Computed values

When an O atom (bonded to 1 H at 0.98 Å, 1 Si at 1.82 Å and 1 Hf at 2.20 Å; bonded to the added H; 0.6 Å into the amorphous SiO2 from the interface) at an O vacancy with added H (charge +3; 1.4 Å into the amorphous SiO2 from the interface) in a stack of orthorhombic Hf0.5Zr0.5O2(100) on amorphous SiO2 is calculated with HSE (remark: one small model of the interface; the alloy is an ordered stand-in; includes a wider rearrangement of the stack; atoms move off their sites; the passivant doesn't stay bonded at the defect), the intrinsic-atomic-orbital (IAO) charge of O (ground state) is -0.78 e. When a Ta-for-Mg substitution in Mg$_3$CdTe$_4$ (No. 215) (alloy with ordered site occupancies, growth conditions best suited to forming the defect, μ_Ta − μ_Ta(elemental) = -0.09 eV, μ_Mg − μ_Mg(elemental) = -1.42 eV) is calculated with r²SCAN+rVV10 with HSE06 band edges (remark: an unsure finite-size correction; not checked against measurements), the formation energy with Fermi level at valence band top (charge +3) is -0.09 eV. We ran r²SCAN+rVV10 on the reaction OH(surface) + 1/2 F2(g) → F(surface) + 1/2 O2(g) + 1/2 H2(g) on hydroxylated MgO(111), with 13.1 bridging OH per nm², after replacing 13.1 OH per nm² by F (0.92 nm² cell) (remark: not checked against measurements) and found that its mean reaction energy (from zero up to this coverage) is -1.01 eV. We ran optB88-vdW on rev-vdW-DF2 geometries on an ordered monolayer of the carboxylic acid C12H22O2 (R-COOH → RCOO* + ½ H2, R = undec-10-enyl) on unfunctionalized NiAl(110) (remark: this kind of calculation missed its lab check) and found that its packing density with the lowest energy per molecule (out of 3.46 and 4.33) is 4.33 molecules/nm². We ran r²SCAN molecular dynamics on one impact of a neutral 25 eV Ar atom on Si(100)-(2×1), with one Cl on each dimer atom, after 6.8 exchanges per nm² of Cl for F (incident along the normal, on a line that passes 1.31 Å from Si 2.5 Å below the top and 0.63 Å from Si 3.8 Å below the top, slab at 0 K, depths below the host's highest atom, negative above it) (remark: one trajectory, not a mean) and found that its kinetic energy of the projectile (at 1.2 fs) is 25.01 eV, its kinetic energy of the projectile (at 7.1 fs) is 24.93 eV, its kinetic energy of the projectile (at 13 fs) is 24.51 eV, its kinetic energy of the projectile (at 19 fs) is 23.68 eV, its kinetic energy of the projectile (at 25 fs) is 23.28 eV and its kinetic energy of the projectile (at 31.2 fs) is 23.21 eV. When H-decorated N_Si near the (001) Si–Si$_4$O$_5$N$_2$ interface (at a depth of 7.3 Å in the Si from interface 1) is calculated with r²SCAN (remark: one site in one model; the passivant doesn't stay bonded at the defect; this method missed its lab check), the Si-H bond length (charge state 0) is 1.473 Å, the harmonic Si-H stretch wavenumber (charge state 0) is 2259 cm-1, the anharmonic Si-H stretch wavenumber (charge state 0) is 2166 cm-1, the harmonic Si-D stretch wavenumber (charge state 0) is 1625 cm-1 and the anharmonic Si-D stretch wavenumber (charge state 0) is 1578 cm-1. When C on O's site next to La on Hf's site in HfZrO4 (Pc) (polar orthorhombic phase, Hf and Zr in alternate (001) planes, charge 0, spin 1/2, on the O site with 2 Hf and 2 Zr at a mean 2.19 Å, about C1 symmetry, nucleus: Zr with 7 O at 2.00 to 2.58 Å and 1 C at 2.15 Å, 2.15 Å from the atom with the most spin) is calculated with DD-PBE0 on HSE06 geometries (remark: this charge is never the stable one), the net spin on the atom (in its Voronoi cell) is 0.003 electrons. We ran DD-PBE0 on HSE06 geometries on a F-for-O substitution next to a Zr-for-Al substitution in alpha-Al$_2$O$_3$ (defect charge +1, electron spin 1/2, point symmetry ~C1) and found that its net spin on all the Al atoms is 0.05 electrons, its net spin on all the F atoms is 0.07 electrons, its net spin on all the O atoms is 0.19 electrons and its net spin on all the Zr atoms is 0.69 electrons.